Calculated properties

GGA-PBEsol gives a selenium-on-sulfur substitution (Se_S) in AsSbSTe2 in R3m (1 in 7) a computed E_gap (HOMO-LUMO) of 0.000 eV. GGA-PBEsol predicts that Hg substituting for In in zinc-blende InSb in F-43m (6.25% Hg) has a computed E_gap (HOMO-LUMO) of 0.000 eV. HSE gives a neutral germanium monovacancy (V_Ge) (site 1 of 7) in ordered Ge0.7Si0.3 in Cm (30-atom cell) (remark: doubtful: the moment doesn't fit the electron count, so bands are partly filled on this k-mesh) a computed E_gap (HOMO-LUMO) of 0.000 eV, a total spin moment per cell of 0.999 μB and a largest single-site spin moment (m_max) of 0.061 μB. GGA-PBEsol gives BeSiP2 in R3m a computed E_gap (HOMO-LUMO) of 0.112 eV. optB88-vdW predicts that Ni2SbPS6 in P31m (remark: doubtful: the moment doesn't fit the electron count, so bands are partly filled on this k-mesh) has a computed E_gap (HOMO-LUMO) of 0.000 eV. r²SCAN predicts that ordered NbAs0.75P0.25 in C2 (remark: doubtful) has a computed E_gap (HOMO-LUMO) of 0.070 eV. GGA-PBEsol predicts that a neutral phosphorus antisite on the copper site (P_Cu) in copper diphosphide (CuP2) in P21/c (24-atom cell) has a computed E_gap (HOMO-LUMO) of 0.000 eV. GFN1-xTB (tight binding) gives Ge5Si in Cm (under +1.5% of biaxial strain in the (11-20) plane ({110} on the underlying cubic axes)) a computed E_gap (HOMO-LUMO) of 0.191 eV. GGA-PBEsol gives Ag2PdO2 in C2/m a computed E_gap (HOMO-LUMO) of 0.000 eV. PBE0 predicts that a tungsten-on-tantalum substitution (W_Ta) in AlTaN2O in Cc (1 in 6) has a computed E_gap (HOMO-LUMO) of 2.396 eV, a total spin moment per cell of 1 μB and a largest single-site spin moment (m_max) of 0.272 μB. PBE0 predicts that a neutral Si vacancy in Ge2SiN4 in Cc (28-atom cell) has a computed E_gap (HOMO-LUMO) of 2.371 eV, a total spin moment per cell of 4 μB and a largest single-site spin moment (m_max) of 0.582 μB. optB88-vdW gives a nitrogen-on-sulfur substitution (N_S) (site 2 of 4) in ordered W0.5Mo0.5SSe in Pm (1 in 8) a computed E_gap (HOMO-LUMO) of 0.000 eV. GGA-PBEsol gives Ag substituting for Ni in half-Heusler ScNiSb in F-43m (25% Ag) a computed E_gap (HOMO-LUMO) of 0.000 eV. vdW-DF2 predicts that ordered GaTe0.5Se0.5 in P-6m2 has a computed E_gap (HOMO-LUMO) of 0.058 eV. r2SCANh gives Te substituting for Cl in ScCl3 in R-3 (under +1.5% of biaxial strain in the (0001) plane, 1 in 24) a computed E_gap (HOMO-LUMO) of 1.913 eV, a total spin moment per cell of 1 μB and a largest single-site spin moment (m_max) of 0.482 μB. GGA-PBE predicts that a neutral yttrium antisite on the scandium site (Y_Sc) (site 1 of 3) in YSc5N6 in P2/m (24-atom cell) has a computed E_gap (HOMO-LUMO) of 0.000 eV. DFT-LDA predicts that Ge substituting for As (next to 1 Ga and 3 In) in In2Ga2PAs3 in R3m (16.7% Ge) has a computed E_gap (HOMO-LUMO) of 0.000 eV. r2SCAN0 predicts that a copper-on-cadmium substitution (Cu_Cd) (next to 1 S and 3 Se) in ordered CdS0.5Se0.5 in P3m1 (1 in 18) has a computed E_gap (HOMO-LUMO) of 1.630 eV, a total spin moment per cell of 1 μB and a largest single-site spin moment (m_max) of 0.464 μB. rev-vdW-DF2 predicts that a neutral As vacancy (next to 4 Ga) in GaAlAs2 in R3m (32-atom cell) has a computed E_gap (HOMO-LUMO) of 0.000 eV. GGA-PBE predicts that a two-dimensional crystal of Ti3SnS8 has a computed E_gap (HOMO-LUMO) of 0.000 eV. GGA-PBE gives a neutral indium interstitial (In_i) in ordered InP0.5As0.5 in R3m (32-atom cell) a computed E_gap (HOMO-LUMO) of 0.000 eV. vdW-DF-cx gives a neutral copper antisite on the sodium site (Cu_Na) (13-fold site) in Na2Cu4S3 in C2/m (36-atom cell) a computed E_gap (HOMO-LUMO) of 0.000 eV. GGA-PBE predicts that a gallium-on-zinc substitution (Ga_Zn) in Cd2ZnTe3 in P3m1 (1 in 4) (remark: doubtful: the moment doesn't fit the electron count, so bands are partly filled on this k-mesh) has a computed E_gap (HOMO-LUMO) of 0.000 eV. GGA-PBEsol predicts that a neutral indium interstitial (In_i) in ordered In0.8Ga0.2P in Cm (30-atom cell) has a computed E_gap (HOMO-LUMO) of 0.000 eV.